Relaxed structures from a DFT study of Pd on Si's site at the 90° Shockley partial in Si (Fd-3m)

They can include metastable forms and reference structures, such as a clean host or a free molecule. Learned potentials proposed many of the starting structures, and made any amorphous part.

The defect in the dipole's cell (PdSi575), relaxed in r2SCAN:
576
Lattice="18.8602 -18.9094 0.0129 21.0645 18.9094 -0.0214 0 0 15.3992" pbc="T T T"
Si 19.647 -16.152 0.025
Si 21.833 -15.346 0.022
Si 15.064 -13.016 0.016
Si 21.738 -12.989 0.015
Si 17.285 -12.209 0.016
Si 23.923 -12.156 0.013
Si 10.542 -9.893 0.007
Si 17.258 -9.846 0.012
Si 23.901 -9.814 0.008
Si 19.484 -9.055 0.011
Si 19.518 -6.695 0.01
Si 26.134 -6.686 -0.001
Si 8.26 -5.888 0.009
Si 15.066 -5.908 0.004
Si 21.747 -5.901 0.007
Si 28.347 -5.914 0.021
Si 34.839 -3.66 0.007
Si 28.4 -3.565 0.026
Si 15.167 -3.539 0.003
Si 21.855 -3.542 0.006
Si 3.686 -2.756 0.021
Si 17.44 -2.762 0.004
Si 24.09 -2.747 -0.002
Si 17.735 -0.411 0.012
Si 1.092 0.395 0.036
Si 20.244 2.745 0.005
Si 34.078 2.659 0.042
Si 7.34 2.792 0.002
Si 13.739 2.895 0.017
Si 22.488 3.546 0.005
Si 36.262 3.534 0.022
Si 15.947 3.606 0.006
Si 16.009 5.942 0.009
Si 22.603 5.904 0.001
Si 31.59 6.606 -0.012
Si 18.22 6.707 0.002
Si 24.844 6.686 0.002
Si 11.641 9.07 -0.01
Si 18.246 9.053 0.006
Si 24.884 9.052 0.001
Si 13.847 9.832 0.025
Si 20.454 9.846 -0.002
Si 27.118 9.838 0.013
Si 20.426 12.2 -0.001
Si 27.1 12.211 0.001
Si 16.034 12.922 -0.002
Si 22.633 12.994 -0.004
Si 22.544 15.352 -0.004
Si 18.132 16.116 0
Si 30.616 -2.832 0.15
Si 3.356 -0.397 0.084
Si 7.633 0.429 0.072
Si 13.83 12.167 0.058
Si 13.347 0.611 0.263
Si 31.204 -0.595 0.675
Si 11.134 0.617 1.255
Si 33.391 -0.625 1.691
Si 11.721 -3.433 1.804
Si 10.574 2.868 1.759
Si 18.42 -12.991 1.94
Si 25.023 -12.955 1.924
Si 13.89 -12.269 1.937
Si 20.628 -12.197 1.938
Si 13.889 -9.876 1.928
Si 20.597 -9.841 1.933
Si 27.186 -9.812 1.907
Si 9.429 -9.058 1.935
Si 16.128 -9.071 1.939
Si 29.404 -9.086 1.926
Si 22.805 -9.039 1.934
Si 29.402 -6.764 1.933
Si 16.165 -6.694 1.941
Si 22.837 -6.688 1.931
Si 9.436 -6.65 1.926
Si 18.413 -5.911 1.937
Si 25.052 -5.902 1.924
Si 11.687 -5.835 1.867
Si 18.519 -3.547 1.939
Si 25.147 -3.55 1.924
Si 33.768 -2.915 1.943
Si 20.771 -2.753 1.929
Si 14.057 -2.707 1.907
Si 21.043 -0.401 1.912
Si 27.622 -0.418 1.875
Si 23.313 0.391 1.862
Si 37.738 0.397 1.936
Si 23.608 2.741 1.911
Si 30.367 2.656 1.918
Si 4.078 2.762 1.938
Si 16.958 2.754 1.937
Si 32.733 3.362 1.914
Si 19.183 3.544 1.933
Si 25.899 3.5 1.905
Si 6.228 3.611 1.907
Si 12.707 3.732 1.921
Si 32.714 5.779 1.912
Si 19.289 5.898 1.928
Si 25.973 5.872 1.912
Si 12.729 6.04 1.93
Si 28.237 6.619 1.941
Si 14.943 6.742 1.934
Si 21.512 6.697 1.926
Si 8.34 6.774 1.862
Si 28.262 9.022 1.925
Si 14.949 9.071 1.946
Si 21.551 9.056 1.926
Si 17.153 9.84 1.932
Si 23.775 9.849 1.924
Si 17.125 12.18 1.937
Si 23.756 12.213 1.924
Si 19.315 12.981 1.927
Si 25.979 13.012 1.926
Si 19.228 15.329 1.927
Si 21.409 16.14 1.922
Si 21.103 18.499 1.939
Si 16.345 -16.154 1.961
Si 18.539 -15.346 1.955
Si 31.594 -5.998 2.019
Si 4.838 -3.532 1.951
Si 27.364 -2.774 1.953
Si 7.062 -2.707 1.957
Si 14.528 -0.377 2.009
Si 4.486 0.416 2.003
Si 16.744 0.398 1.96
Si 31.582 -3.67 2.092
Si 6.798 -0.339 2.108
Si 29.823 0.353 2.298
Si 11.233 -0.345 3.462
Si 34.274 0.332 3.7
Si 9.467 3.687 3.695
Si 26.089 -9.062 3.839
Si 12.774 -9.041 3.846
Si 26.096 -6.733 3.85
Si 12.792 -6.64 3.824
Si 24.081 -2.755 3.846
Si 10.662 -2.654 3.752
Si 24.3 -0.4 3.819
Si 36.583 -0.423 3.799
Si 26.52 0.376 3.768
Si 33.977 2.696 3.831
Si 13.678 2.782 3.826
Si 22.517 3.54 3.84
Si 36.206 3.524 3.841
Si 22.621 5.903 3.842
Si 9.447 6.013 3.764
Si 31.606 6.621 3.848
Si 24.866 6.686 3.837
Si 24.906 9.061 3.84
Si 27.148 9.855 3.845
Si 27.148 12.249 3.842
Si 22.622 12.986 3.846
Si 22.528 15.342 3.846
Si 18.117 16.14 3.846
Si 19.655 -16.146 3.88
Si 21.839 -15.34 3.876
Si 15.06 -13.019 3.86
Si 21.733 -12.99 3.864
Si 17.284 -12.218 3.863
Si 23.925 -12.19 3.858
Si 10.546 -9.883 3.859
Si 17.26 -9.853 3.86
Si 23.89 -9.846 3.856
Si 19.486 -9.062 3.859
Si 19.522 -6.702 3.857
Si 28.31 -6.027 3.855
Si 15.054 -5.876 3.863
Si 21.747 -5.904 3.855
Si 8.325 -5.812 3.861
Si 28.337 -3.719 3.862
Si 34.829 -3.622 3.895
Si 15.128 -3.498 3.869
Si 21.853 -3.548 3.85
Si 8.315 -3.395 3.853
Si 3.661 -2.763 3.866
Si 17.422 -2.746 3.866
Si 3.346 -0.403 3.876
Si 17.721 -0.396 3.921
Si 1.118 0.406 3.857
Si 13.429 0.423 3.9
Si 19.993 0.393 3.871
Si 20.266 2.745 3.852
Si 26.983 2.705 3.856
Si 7.295 2.894 3.859
Si 29.324 3.422 3.925
Si 15.892 3.555 3.855
Si 29.35 5.817 3.894
Si 15.984 5.907 3.858
Si 18.2 6.685 3.851
Si 11.638 6.779 3.852
Si 18.235 9.033 3.852
Si 11.635 9.1 3.859
Si 13.852 9.826 3.878
Si 20.441 9.836 3.851
Si 13.839 12.15 3.912
Si 20.417 12.191 3.851
Si 16.024 12.948 3.869
Si 30.471 -2.853 4.027
Si 7.707 0.604 4.124
Si 29.916 -0.598 4.523
Si 9.91 0.608 5.124
Si 27.701 -0.598 5.522
Si 10.443 2.854 5.627
Si 11.712 -3.441 5.738
Si 33.422 -0.432 5.728
Si 37.707 0.392 5.716
Si 8.354 6.755 5.715
Si 21.112 18.509 5.75
Si 16.293 -16.16 5.796
Si 18.503 -15.359 5.798
Si 18.409 -13 5.793
Si 25.021 -12.94 5.797
Si 13.935 -12.215 5.786
Si 20.619 -12.208 5.791
Si 20.586 -9.852 5.787
Si 13.912 -9.838 5.771
Si 27.193 -9.821 5.761
Si 9.429 -9.057 5.786
Si 16.148 -9.053 5.783
Si 22.795 -9.057 5.781
Si 29.398 -9.055 5.795
Si 9.435 -6.654 5.784
Si 16.181 -6.686 5.778
Si 22.819 -6.71 5.782
Si 29.397 -6.732 5.804
Si 31.6 -5.987 5.847
Si 18.426 -5.908 5.781
Si 25.03 -5.935 5.776
Si 11.682 -5.839 5.763
Si 25.096 -3.599 5.777
Si 4.824 -3.549 5.778
Si 18.535 -3.549 5.779
Si 27.306 -2.882 5.769
Si 20.786 -2.752 5.778
Si 33.71 -2.795 5.792
Si 7.035 -2.712 5.771
Si 14.018 -2.7 5.818
Si 21.067 -0.402 5.788
Si 4.329 0.41 5.825
Si 16.586 0.404 5.844
Si 23.308 0.404 5.769
Si 16.944 2.748 5.78
Si 4.084 2.774 5.788
Si 23.598 2.754 5.772
Si 19.177 3.536 5.769
Si 25.875 3.53 5.767
Si 32.853 3.501 5.795
Si 6.239 3.634 5.803
Si 12.654 3.587 5.754
Si 12.697 5.934 5.762
Si 19.286 5.894 5.772
Si 25.965 5.895 5.77
Si 32.778 5.874 5.776
Si 14.908 6.701 5.783
Si 21.512 6.688 5.766
Si 28.223 6.662 5.793
Si 14.931 9.042 5.8
Si 21.551 9.047 5.769
Si 28.255 9.048 5.777
Si 17.142 9.812 5.777
Si 23.775 9.838 5.765
Si 17.124 12.151 5.776
Si 23.752 12.201 5.765
Si 19.308 12.985 5.773
Si 25.973 12.997 5.763
Si 19.223 15.341 5.771
Si 21.41 16.146 5.77
Si 31.579 -3.662 5.906
Si 6.535 -0.375 5.885
Si 14.264 -0.337 5.946
Si 30.627 2.684 5.883
Si 31.235 0.379 6.182
Si 9.818 -0.375 7.309
Si 26.783 0.343 7.544
Si 10.412 -2.685 7.596
Si 24.458 -0.405 7.64
Si 34.523 0.369 7.616
Si 9.465 3.68 7.588
Si 9.439 6.004 7.642
Si 19.642 -16.151 7.722
Si 21.829 -15.346 7.722
Si 15.064 -13.005 7.72
Si 21.736 -12.989 7.716
Si 17.286 -12.208 7.72
Si 23.921 -12.157 7.714
Si 10.546 -9.874 7.717
Si 17.259 -9.842 7.715
Si 23.898 -9.815 7.709
Si 12.782 -9.062 7.699
Si 19.485 -9.054 7.713
Si 26.106 -9.03 7.686
Si 12.814 -6.675 7.676
Si 19.52 -6.693 7.712
Si 26.13 -6.689 7.701
Si 8.263 -5.89 7.709
Si 15.07 -5.902 7.706
Si 21.749 -5.9 7.709
Si 28.342 -5.917 7.725
Si 28.39 -3.57 7.734
Si 34.816 -3.64 7.687
Si 8.191 -3.515 7.699
Si 15.169 -3.535 7.704
Si 21.858 -3.541 7.708
Si 3.686 -2.756 7.718
Si 17.442 -2.76 7.704
Si 24.094 -2.748 7.701
Si 17.738 -0.41 7.711
Si 36.732 -0.415 7.671
Si 1.093 0.397 7.733
Si 19.977 0.394 7.692
Si 20.244 2.745 7.696
Si 27.016 2.705 7.665
Si 33.998 2.699 7.736
Si 7.342 2.792 7.703
Si 13.739 2.895 7.715
Si 22.488 3.545 7.687
Si 36.214 3.539 7.717
Si 15.946 3.606 7.703
Si 29.35 5.838 7.712
Si 16.008 5.942 7.707
Si 22.603 5.903 7.693
Si 31.604 6.634 7.702
Si 11.642 6.748 7.683
Si 18.22 6.706 7.699
Si 24.844 6.687 7.689
Si 11.64 9.072 7.692
Si 18.247 9.051 7.702
Si 24.885 9.052 7.693
Si 13.845 9.836 7.727
Si 20.453 9.847 7.694
Si 27.118 9.842 7.695
Si 20.426 12.201 7.694
Si 27.101 12.213 7.692
Si 16.024 12.936 7.69
Si 22.633 12.995 7.692
Si 22.544 15.354 7.692
Si 18.111 16.13 7.693
Si 3.357 -0.397 7.782
Si 7.636 0.429 7.772
Si 29.324 3.446 7.768
Si 13.825 12.171 7.762
Si 30.602 -2.833 7.87
Si 13.348 0.611 7.963
Si 31.137 -0.585 8.383
Si 11.135 0.617 8.955
Si 33.351 -0.62 9.37
Si 11.722 -3.432 9.507
Si 10.576 2.868 9.459
Si 16.325 -16.157 9.648
Si 18.525 -15.349 9.649
Si 18.417 -12.993 9.643
Si 25.024 -12.954 9.624
Si 13.885 -12.271 9.645
Si 20.626 -12.198 9.64
Si 13.887 -9.877 9.633
Si 20.596 -9.842 9.635
Si 27.187 -9.81 9.608
Si 9.428 -9.056 9.645
Si 16.127 -9.072 9.642
Si 29.404 -9.082 9.629
Si 22.805 -9.038 9.636
Si 29.403 -6.759 9.638
Si 16.165 -6.694 9.642
Si 22.838 -6.688 9.634
Si 9.437 -6.648 9.632
Si 18.412 -5.912 9.638
Si 25.054 -5.9 9.627
Si 11.687 -5.833 9.571
Si 4.838 -3.532 9.647
Si 18.518 -3.547 9.64
Si 25.148 -3.548 9.63
Si 33.759 -2.908 9.631
Si 20.77 -2.753 9.629
Si 14.058 -2.707 9.608
Si 21.046 -0.402 9.612
Si 27.619 -0.411 9.596
Si 23.318 0.391 9.562
Si 37.726 0.396 9.616
Si 23.583 2.744 9.6
Si 4.079 2.762 9.635
Si 16.958 2.754 9.633
Si 19.182 3.544 9.626
Si 25.857 3.51 9.58
Si 6.229 3.612 9.606
Si 12.709 3.732 9.621
Si 32.707 5.785 9.631
Si 19.289 5.898 9.624
Si 25.96 5.884 9.603
Si 12.73 6.04 9.63
Si 14.944 6.741 9.632
Si 21.511 6.697 9.62
Si 28.212 6.67 9.622
Si 8.341 6.775 9.563
Si 14.951 9.069 9.644
Si 21.551 9.056 9.621
Si 28.25 9.055 9.618
Si 17.153 9.841 9.626
Si 23.774 9.849 9.618
Si 17.124 12.181 9.623
Si 23.756 12.213 9.619
Si 19.315 12.982 9.62
Si 25.979 13.012 9.62
Si 19.223 15.332 9.613
Si 21.406 16.141 9.616
Si 21.096 18.499 9.627
Si 31.594 -5.992 9.727
Si 27.365 -2.767 9.661
Si 7.063 -2.707 9.656
Si 14.528 -0.377 9.709
Si 4.487 0.415 9.702
Si 16.745 0.398 9.659
Si 32.712 3.37 9.668
Si 31.577 -3.663 9.807
Si 6.799 -0.34 9.807
Si 30.342 2.684 9.822
Si 29.81 0.368 10.053
Si 11.234 -0.344 11.162
Si 34.289 0.298 11.38
Si 9.467 3.687 11.395
Si 26.097 -9.049 11.54
Si 12.789 -6.649 11.527
Si 24.077 -2.751 11.548
Si 10.661 -2.652 11.453
Si 24.302 -0.398 11.525
Si 36.596 -0.434 11.486
Si 1.114 0.404 11.548
Si 26.519 0.39 11.486
Si 33.993 2.649 11.543
Si 20.255 2.746 11.549
Si 26.897 2.739 11.543
Si 13.681 2.782 11.527
Si 22.5 3.543 11.533
Si 36.213 3.508 11.549
Si 22.613 5.906 11.54
Si 9.448 6.012 11.464
Si 18.202 6.685 11.549
Si 24.856 6.693 11.533
Si 18.236 9.034 11.548
Si 24.901 9.067 11.539
Si 20.443 9.835 11.548
Si 27.139 9.871 11.544
Si 20.417 12.19 11.546
Si 27.143 12.259 11.542
Si 22.623 12.984 11.544
Si 22.526 15.34 11.541
Si 18.128 16.131 11.54
Si 19.655 -16.147 11.571
Si 21.839 -15.339 11.571
Si 15.05 -13.037 11.565
Si 21.736 -12.987 11.564
Si 17.276 -12.227 11.567
Si 23.929 -12.185 11.558
Si 10.539 -9.903 11.57
Si 17.255 -9.861 11.561
Si 23.897 -9.839 11.556
Si 12.764 -9.054 11.551
Si 19.482 -9.066 11.56
Si 19.519 -6.705 11.557
Si 26.11 -6.717 11.552
Si 28.327 -5.997 11.559
Si 15.049 -5.882 11.565
Si 21.745 -5.904 11.556
Si 8.323 -5.808 11.562
Si 28.365 -3.678 11.572
Si 34.84 -3.633 11.574
Si 15.126 -3.502 11.57
Si 21.851 -3.549 11.552
Si 8.314 -3.392 11.554
Si 3.661 -2.766 11.563
Si 17.419 -2.748 11.566
Si 3.344 -0.405 11.571
Si 17.719 -0.397 11.62
Si 13.43 0.424 11.6
Si 19.99 0.393 11.569
Si 7.295 2.894 11.557
Si 15.896 3.554 11.555
Si 15.986 5.907 11.557
Si 29.288 5.883 11.577
Si 31.577 6.591 11.566
Si 11.639 6.778 11.551
Si 11.637 9.099 11.558
Si 13.855 9.821 11.577
Si 13.845 12.144 11.609
Si 16.03 12.94 11.559
Si 30.5 -2.791 11.749
Si 29.152 3.534 11.732
Si 7.707 0.604 11.824
Si 29.972 -0.491 12.302
Si 9.909 0.608 12.824
Si 27.728 -0.563 13.241
Si 10.444 2.854 13.327
Si 11.711 -3.441 13.438
Si 33.521 -0.506 13.435
Si 37.716 0.382 13.412
Pd 30.552 2.566 13.429
Si 8.355 6.755 13.414
Si 21.119 18.506 13.446
Si 16.315 -16.169 13.495
Si 18.518 -15.362 13.495
Si 18.412 -13.003 13.492
Si 25.023 -12.94 13.496
Si 13.882 -12.291 13.487
Si 20.621 -12.207 13.49
Si 13.884 -9.89 13.471
Si 20.589 -9.851 13.486
Si 27.195 -9.82 13.459
Si 9.423 -9.057 13.487
Si 16.126 -9.083 13.482
Si 22.797 -9.053 13.48
Si 29.4 -9.054 13.493
Si 9.433 -6.654 13.484
Si 16.167 -6.707 13.478
Si 22.824 -6.705 13.481
Si 29.403 -6.73 13.502
Si 31.608 -5.991 13.541
Si 18.415 -5.92 13.48
Si 25.036 -5.926 13.475
Si 11.679 -5.84 13.463
Si 18.526 -3.558 13.478
Si 25.105 -3.588 13.476
Si 4.822 -3.55 13.48
Si 27.314 -2.853 13.47
Si 20.777 -2.757 13.478
Si 33.753 -2.85 13.497
Si 7.032 -2.71 13.471
Si 14.017 -2.7 13.518
Si 21.057 -0.406 13.487
Si 4.324 0.409 13.523
Si 16.585 0.405 13.544
Si 23.294 0.403 13.468
Si 16.946 2.748 13.483
Si 4.082 2.774 13.484
Si 23.56 2.755 13.474
Si 32.83 3.277 13.539
Si 19.179 3.537 13.473
Si 25.816 3.543 13.468
Si 6.237 3.634 13.501
Si 12.656 3.586 13.453
Si 32.707 5.723 13.481
Si 12.699 5.932 13.461
Si 19.287 5.896 13.474
Si 25.946 5.908 13.471
Si 14.911 6.698 13.483
Si 21.512 6.688 13.469
Si 28.194 6.7 13.496
Si 14.934 9.038 13.499
Si 21.551 9.048 13.471
Si 28.24 9.072 13.482
Si 17.145 9.81 13.475
Si 23.774 9.837 13.468
Si 17.128 12.149 13.474
Si 23.75 12.201 13.467
Si 19.313 12.978 13.471
Si 25.971 12.996 13.468
Si 19.231 15.332 13.469
Si 21.415 16.143 13.468
Si 31.6 -3.665 13.598
Si 6.531 -0.375 13.583
Si 14.263 -0.337 13.646
Si 31.446 0.422 13.928
Si 9.816 -0.375 15.008
Si 26.764 0.351 15.241
Si 10.411 -2.684 15.295
Si 24.447 -0.405 15.337
Si 34.584 0.332 15.334
Si 26.987 2.713 15.337
Si 29.285 3.436 15.277
Si 9.463 3.679 15.286
Si 9.439 6.003 15.341
Si 12.775 -9.074 15.394
Si 26.108 -9.028 15.384
Si 12.811 -6.684 15.372
Si 8.188 -3.513 15.398
Si 36.781 -0.432 15.384
Si 19.973 0.395 15.393
Si 29.335 5.822 15.382
Si 11.642 6.746 15.381
